Mg,Mo-codoped polar orthorhombic ZrO2 (Pca2₁) with 3.12% Mg and 3.12% Mo on the cation sites, 0 GPa, Zr30MgMoO64 quasirandom supercell, single configuration by r²SCAN+rVV10 => effective coordination number of Mo 5.9